Simulation summary

According to r2SCAN+rVV10, the band of the umbrella of CH3 bonded to O (2 modes per cell) at the reacting site after the step O-Hf(OMe)3* + H2O → O-Hf(OH)(OMe)2* + MeOH (earlier: Hf(OMe)4 monomer binds at O-H and loses OMe as MeOH) on α-cristobalite SiO2(101) with 4.9 single silanols per nm² (1.6 nm² cell) (remark: such values missed their lab check in r2SCAN+rVV10; the product may have lower forms) has an intensity-weighted mean harmonic frequency of 1473 cm-1 and a harmonic wavenumber with deuterium substituted for hydrogen of 1096 cm-1.

At the r2SCAN+rVV10 level, the band of the rock of NH2 bonded to Hf and Si (mixed with the twist of NH2 bonded to Hf and Si; one mode per cell) at the reacting site before the step N-H* + N-HfCl3* → (N)2HfCl2* + HCl (earlier: HfCl4 binds at N-H and loses Cl as HCl) on (0001)-oriented β-Si$_3$N$_4$ with 6.0 NH$_2$ and 6.0 NH surface species per nm² (slab model with a cell area of 1.5 nm²) (remark: such values missed their lab check in r2SCAN+rVV10) shows a wave number (harmonic) of 852 cm-1.

At the r2SCAN+rVV10 level, a loss peak (mostly the O-H stretch of hydrogen-bonded OH bonded to two Hf) in the infrared difference spectrum (after less before, reacting groups only, field normal to the surface, 20 cm-1 line width) of the step O-H* + AlMe3 → O-AlMe2* + CH4 on hydroxylated ($\bar{1}$11) surface of monoclinic HfO$_2$ with 2.3 terminal OH/nm² and 2.3 bridging OH/nm² (slab model with a cell area of 1.3 nm²) (remark: such values missed their lab check in r2SCAN+rVV10; the product may have lower forms) shows a wave number (harmonic) of 3112 cm-1.

According to r2SCAN+rVV10, the band of the bend of OH bonded to two Al and Hf (the lower in wavenumber of 2 such; 2 modes per cell) at the reacting site before the step O-H* + O-Hf(OH)3* → (O)2Hf(OH)2* + H2O (earlier: HfCl4 binds at O-H and loses Cl as HCl, then H2O replaces the grafted group's Cl with OH, releasing HCl (three times)) on (0001)-oriented α-Al$_2$O$_3$ with a hydroxylated surface (15.3 bridging OH sites/nm²) (slab model with a cell area of 1.4 nm²) (remark: such values missed their lab check in r2SCAN+rVV10; less sure, as it couples to atoms that were held) has an intensity-weighted mean harmonic frequency of 866 cm-1 and a harmonic wavenumber with deuterium substituted for hydrogen of 686 cm-1.

At the RPBE at r2SCAN's lattice level, the $\mathrm{N_{As}}$–$\mathrm{Si_{As}}$ complex in zinc-blende GaAs (charge -1, Cs symmetry, local vibrational mode: the 3rd highest of 6) shows a harmonic frequency calculated in the 64-atom host supercell with one k-point of 423 cm-1.

At the PBEsol at r2SCAN's lattice level, the $\mathrm{H_{i}}$ defect in zinc-blende ZnS (charge +1, C3v symmetry, local vibrational mode: the 2nd highest of 4 found about its light atoms, a bend or wag of H across its bond to S, 2-fold degenerate) shows a harmonic frequency calculated in the 64-atom host supercell with one k-point of 419 cm-1.

According to r2SCAN+rVV10, the band of the symmetric Ru-C stretch of CH bonded to two C and Ru (one mode per cell) at the reacting site after the step RuCp2 → C10H9Ru* + H* (RuCp2 dissociates at a C-H bond of a ring) on Ru(0001), with a quarter layer of O in hcp hollows (2×2) (slab model with a cell area of 1.0 nm²) (remark: such values missed their lab check in r2SCAN+rVV10; the product may have lower forms) has a wave number (harmonic) of 342 cm-1 and a harmonic wavenumber with deuterium substituted for hydrogen of 322 cm-1.

According to r2SCAN+rVV10, the band of the O-H stretch of OH bonded to Si (one mode per cell) at the reacting site after the step H2O(g) → OH* + H* (at the two atoms of one dimer (bare Si and bare Ge)) on clean (2 × 1) Si(001) surface (slab model with a cell area of 2.4 nm²) (remark: the product may have lower forms) has a wave number (harmonic) of 3795 cm-1, a band position with Morse anharmonic correction of 3605 cm-1 and a harmonic wavenumber with deuterium substituted for hydrogen of 2763 cm-1.

At the PBEsol at r2SCAN's lattice level, the $\mathrm{Si_{C}}$–$\mathrm{V_{C}}$ complex in 4H-SiC (4H polytype, charge -1, C1 symmetry, local vibrational mode: the 2nd highest of 2, in a phonon gap) (remark: its lab check passed, but had no case like this) shows a wave number within the harmonic approximation of 633 cm-1.

According to GGA-PBEsol, the band of the C-C stretch of CH3 bonded to C (mixed with the skeletal bend at SiH2 bonded to N and O; bend of OH bonded to Ga and In; the 3rd highest in wavenumber of 3 such; one mode per cell) at the reacting site before the step O-H* + O-SiH2(NHtBu)* → (O)2SiH2* + tBuNH2 (earlier: SiH2(NHtBu)2 binds at O-H and loses NHtBu as tBuNH2) on amorphous InGaZnO$_4$ surface model (OH coverage = 6.9 nm⁻²) (slab model with a cell area of 1.2 nm²) (remark: such values missed their lab check in r2SCAN+rVV10; one small patch, and a learned potential made the glass) has a wave number (harmonic) of 745 cm-1.